{"compound": "Mo(CH2CHCHCH2)3(ads) → Mo(CH2CHCHCH2)2(CH2CHCHCH)(ads) + H(ads) on the Mo(110) surface", "method": "harmonic transition-state theory on RPBE//rev-vdW-DF2", "log10 of the forward rate constant in s⁻¹ at 200 °C": 11.7, "log10 of the forward rate constant in s⁻¹ at 300 °C": 11.9, "log10 of the forward rate constant in s⁻¹ at 400 °C": 12.1, "log10 kb (s⁻¹ per site, unit coverages) at 300 °C": 3.4, "base-10 logarithm of the reactive sticking coefficient at 300 °C": 0.0}
{"compound": "amorphous GeS2", "system": "one CO molecule, at one cell's bottleneck, centred 2.46 Å from the nearest atom of the undisturbed glass, closest contact O to S 3.00 Å", "method": "rev-vdW-DF2 on r²SCAN+rVV10 geometries", "remark": "not checked against measurements; a learned potential made the glass", "activation energy for permeation, from the gas phase to the top of the easiest path through the glass [eV]": 0.41, "diffusion barrier (highest point on the lowest-barrier path through the glass, relative to the lowest-energy site) [eV]": 0.53}
{"compound": "*MoNBr2 + *H → *MoNBr + *HBr over Mo/N-terminated β-phase Mo2N(001)", "method": "harmonic transition-state theory on RPBE//rev-vdW-DF2", "remark": "no saddle, and the path may rise further", "base-10 logarithm of the per-site forward rate constant in s⁻¹ at 200 °C and unit coverages": -11.0, "base-10 logarithm of the per-site forward rate constant in s⁻¹ at 300 °C and unit coverages": -6.7, "base-10 logarithm of the per-site forward rate constant in s⁻¹ at 400 °C and unit coverages": -3.6, "log10 kb (s⁻¹ per site, unit coverages) at 300 °C": 7.2}
{"compound": "amorphous multicomponent oxide with In, Ga and Zn cations in a mole ratio of 5:1:3", "system": "In atom (bonded to 5 O; to 6 O without the defect; 2.05 Å from the defect) at an O vacancy (charge 0; the missing O was bonded to 2 In and 2 Zn; nearest metals Zn at 1.5 Å, In at 1.9 Å, In at 2.0 Å, Zn at 2.9 Å and Zn at 3.5 Å)", "method": "LAK on r²SCAN geometries", "remark": "such values missed their lab check, which had only other elements; a learned potential made the glass; the structure isn't a minimum in HSE06", "C_Q(¹¹⁵In) [MHz]": -155}
{"compound": "hexagonal pentatitanium trisilicide", "space_group": "P6_3/mcm, No. 193", "system": "Mn5Si3-type structure, in tension along [10-10], other stresses relaxed", "method": "r2SCAN", "remark": "past the first instability in r2SCAN", "minimum acoustic wave modulus ρv_min² (20% strain in tension) [GPa]": 32.4, "minimum acoustic wave modulus ρv_min² (22.5% strain in tension) [GPa]": 21.7}
{"compound": "near-interface O vacancy in a-SiO2/β-Ga2O3(-201)", "system": "3.8 Å into the β-Ga2O3 from interface 2, at a site bonded to 3 Ga", "method": "HSE06", "remark": "one site in one model; this method missed its lab check", "(+2/0) defect level above EV of β-Ga2O3 [eV]": 2.69, "transition level below conduction band of β-Ga2O3 (+2/0) [eV]": 1.51, "thermodynamic charge-state transition energy (+2/0) measured from the valence band top of amorphous SiO2 [eV]": 3.08, "EC − Et (+2/0, a-SiO2) [eV]": 4.40}
{"compound": "rutile stannic oxide", "system": "Sn-site vacancy, net spin 1 μB at charge -3 and 0 μB at charge -4", "method": "r2SCAN", "remark": "an unsure charge correction; this method missed its lab check", "(3-/4-) thermodynamic transition level above the valence band edge [eV]": 1.59, "(3-/4-) thermodynamic transition level below the conduction band edge [eV]": 0.19}
{"compound": "α-cristobalite SiO2(101) with a surface OCH3 density of 4.9 nm⁻²", "system": "surface C atom (bonded to 3 H, and to C of the adsorbate; 1.6 Å above the adsorbate-free surface's top heavy atom) beside reacted AlMe3 (split into C2H6Al (on O) and C2H6 (with CH3 from the slab, with no bond to the surface)), coverage 0.61 per nm²", "method": "r²SCAN on r²SCAN+rVV10 geometries", "remark": "other products may be lower", "Bader effective charge of carbon in the ground state [e]": 0.14, "Bader charge of C with the core hole (hole charge included) [e]": -1.10}
{"compound": "2H-MoS2 (P63/mmc) substitutionally doped with nitrogen to 7.7×10²⁰ cm⁻³ (2.08% of the sulfur sites)", "system": "bulk layered crystal, periodic array of neutral dopants, at the undoped r2SCAN+rVV10 lattice, no spin-orbit coupling", "method": "r²SCAN on r²SCAN+rVV10 geometries", "remark": "not checked against measurements; one dopant per cell can't show mixed charge states", "free-hole density normalized to the dopant density (p/N_dop)": 1}
{"compound": "4H-silicon carbide", "system": "O-Ti pair (O(C)–Ti(Si)), 4H polytype, charge +1, spin 1/2, on the hexagonal site of C and the quasi-cubic site of Si, about Cs symmetry, nucleus: Ti with 3 C at 2.00 to 2.14 Å and 1 O at 2.13 Å, part of the defect and with the most spin", "method": "DD-PBE0 on HSE06 geometries", "spin-up minus spin-down electron count in the atom's Voronoi cell [electrons]": 0.820}
{"compound": "reaction SiCl4* → SiCl3* + Cl* on Si-terminated NiSi2(111) precovered with 8.7 Cl per nm²", "system": "1.15 nm² cell", "method": "harmonic transition-state theory on optB88-vdW//rev-vdW-DF2", "remark": "the same calculation in rev-vdW-DF2 missed its lab check on clean surfaces' barriers; the barrier may be too high, as the path starts above the reactants' lowest state; the surface itself rearranges; the layer rearranges into a higher form than its reference, and a lower one may exist; the barrier may be too low, as DFT didn't follow the whole path; may be too fast, as any rise to the separated fragments isn't counted", "log10 of the probability of reaction per impinging gas molecule at 300 °C, provided the layer does not block it": -24.5}
{"compound": "amorphous multicomponent oxide with In, Ga and Zn cations in a mole ratio of 2:1:2", "system": "O atom (bonded to 2 In and 2 Zn; 2.96 Å from the defect) at an O vacancy holding one H (charge +1; as H on metal; the missing O was bonded to 1 Ga and 3 Zn; nearest metals Zn at 2.0 Å, Zn at 2.2 Å, Ga at 2.3 Å, Zn at 2.7 Å and Zn at 3.3 Å)", "method": "r2SCAN", "remark": "not checked against measurements; a learned potential made the glass; without the cell's charged background, about 0.2 eV higher per unit of positive charge; with the core hole its sign may differ", "initial-state ΔBE(O 1s) vs. the O mean in the defect-free film [eV]": -0.66, "change in the atom's initial-state O 1s binding energy on introducing the defect [eV]": -0.03}
{"compound": "GaF3(01-12), fivefold site", "system": "ligand transfer F* + SiHCl(CH3)2 → H* + SiFCl(CH3)2, which hands H to a top Ga atom (originally bonded to 5 F), 2.01 nm² cell", "method": "r²SCAN+rVV10", "length of the H–Ga bond formed in the reaction, in the product geometry [Å]": 1.57}
{"compound": "a-In-Zn-O (In:Zn = 1:1) containing an O_i defect", "system": "at a site where it rests at charge 0 as a peroxide ion, with O bonded to Zn at 1.96 Å, Zn at 2.09 Å, and O bonded to Zn at 2.06 Å, In at 2.13 Å", "method": "r2SCAN", "remark": "a learned potential made the glass; not checked against measurements, and a related check on crystals missed; a single hole may be bound too weakly; one site in one model", "U_eff [eV]": -0.10}
{"compound": "aqueous cleavage of the Si-Si bond of Si(OH)-Si across the dimer of a nine-atom cage cut from Si(100) and capped with H (a cluster model of silicon) by F⁻", "system": "3 further explicit waters, etchant at 1 mol/L, associative path", "method": "PBE0-D3(BJ)/SMD//B3LYP-D4", "remark": "this method missed its lab check", "activation free energy from the separated reactants to the first transition state (Si–F bond formation) at 25 °C [kJ/mol]": 46.2}
{"compound": "gas-phase dissociative electron attachment e⁻ + La(OH)(OiPr)2 → La(OiPr)2 + OH⁻", "method": "r²SCAN-D4//ωB97X-D3(BJ)", "remark": "not checked against measurements", "thermodynamic threshold (T = 0 K) [eV]": 3.32}